Computed values

We ran LDA on Cd3Se2Te (#156) (+3% biaxial strain in the (0001) plane) and found that its lowest optical phonon at the zone centre (negative if imaginary) is 28.27 cm⁻¹.
We ran r²SCAN on TiW (#11) (+1.5% biaxial strain in the (001) plane, other dimensions held) and found that its lowest optical phonon at the zone centre (negative if imaginary) is 130.1 cm⁻¹.
We ran PET-OMat-S (machine-learned potential) on CaCu2P2 (#139) and found that its lowest optical phonon at the zone centre (negative if imaginary) is -32.16 cm⁻¹.
We ran SevenNet-l3i5 (machine-learned potential) on MgSnN2 (#156) and found that its lowest optical phonon at the zone centre (negative if imaginary) is 122.0 cm⁻¹.
We ran GGA-PBEsol on In2GaAlS6 (P-6m2) and found that its lowest optical phonon at the zone centre (negative if imaginary) is -122.7 cm⁻¹.
We ran optB86b-vdW on Li2IrZn (#216) and found that its lowest optical phonon at the zone centre (negative if imaginary) is 160.7 cm⁻¹.
We ran SevenNet-l3i5 (machine-learned potential) on GaAlPSb (#160) and found that its lowest optical phonon at the zone centre (negative if imaginary) is 71.80 cm⁻¹.
When Mg3PdCo8 (#115) is calculated with SevenNet-l3i5 (machine-learned potential), the lowest optical phonon at the zone centre (negative if imaginary) is 87.96 cm⁻¹.
We ran MACE-MPA-0 (machine-learned potential) on Ca2OsH6 (Fm-3m) (+1% biaxial strain in the (110) plane) and found that its lowest optical phonon at the zone centre (negative if imaginary) is 137.2 cm⁻¹.
When Co4SnP (#187) is calculated with SevenNet-0 (machine-learned potential), the lowest optical phonon at the zone centre (negative if imaginary) is -140.2 cm⁻¹.
When antifluorite Rb2Se (Fm-3m) (+2.4% biaxial strain in the (110) plane, other dimensions held) is calculated with r2SCAN+D3(BJ)-ATM, the lowest optical phonon at the zone centre (negative if imaginary) is 72.97 cm⁻¹, the mean electronic relative permittivity is 3.086 and the long-wavelength refractive index (mean over directions) is 1.757.
We ran GGA-PBE on LuTiSi (P4/nmm) and found that its lowest optical phonon at the zone centre (negative if imaginary) is 92.00 cm⁻¹.
We ran PW91 on SnSi2C3 (P3m1) and found that its lowest optical phonon at the zone centre (negative if imaginary) is 134.5 cm⁻¹.
When IrNiSi4 (#166) is calculated with MACE-MPA-0 (machine-learned potential), the lowest optical phonon at the zone centre (negative if imaginary) is 68.84 cm⁻¹.
We ran GFN1-xTB (tight binding) on HfZr3Se8 (#164) (+1.6% biaxial strain in the (0001) plane) (remark: doubtful: it relaxed to a cell whose proportions differ from the given one's by over 8%) and found that its lowest optical phonon at the zone centre (negative if imaginary) is 36.05 cm⁻¹.
We ran Tersoff (force field) on 4H-SiC (P63mc) (-2.4% uniaxial strain along [0001]) and found that its lowest optical phonon at the zone centre (negative if imaginary) is 211.2 cm⁻¹.
We ran LDA on In2AlGaSb3As (#38) and found that its lowest optical phonon at the zone centre (negative if imaginary) is 34.43 cm⁻¹.
When Ti2Pt2SiGe (P-4m2) (-3.6% uniaxial strain along [100], other dimensions held) is calculated with PET-OMAD-S (machine-learned potential), the lowest optical phonon at the zone centre (negative if imaginary) is 107.5 cm⁻¹.
We ran LDA on GeSi2 (#44) (+1.6% biaxial strain in the (001) plane, other dimensions held) and found that its lowest optical phonon at the zone centre (negative if imaginary) is 106.9 cm⁻¹.
We ran PET-OMat-S+D3(BJ) (machine-learned potential) on wurtzite InN (#186) (-2.25% biaxial strain in the (0001) plane, other dimensions held) and found that its lowest optical phonon at the zone centre (negative if imaginary) is 76.96 cm⁻¹.
When a free-standing 2D crystal of GeSnS2Se2 (-1.2% biaxial strain in its plane) is calculated with PET-OMAD-S (machine-learned potential), the lowest optical phonon at the zone centre (negative if imaginary) is 74.12 cm⁻¹.
When ZrN (#194) (-2% uniaxial strain along [1-100]) is calculated with GGA-PBE, the lowest optical phonon at the zone centre (negative if imaginary) is 169.3 cm⁻¹.
We ran MACE-MPA-0 (machine-learned potential) on MgCuO2 (#156) and found that its lowest optical phonon at the zone centre (negative if imaginary) is 33.69 cm⁻¹.
When ScGaAl2N4 (#6) (+2.25% uniaxial strain along [010]) is calculated with GGA-PBEsol, the lowest optical phonon at the zone centre (negative if imaginary) is 153.0 cm⁻¹, the mean electronic relative permittivity is 5.584 and the long-wavelength refractive index (mean over directions) is 2.363.